Calculations on Na2Bi (Immm) with r2SCAN+rVV10 yield a D_calc of 4.81 g/cm3, an E_hull (compound itself excluded from the hull) of 49 meV atom⁻¹, a cohesive energy of 2.01 eV per atom and a total density of states (TDOS) at E_F of 0.22 per eV per atom.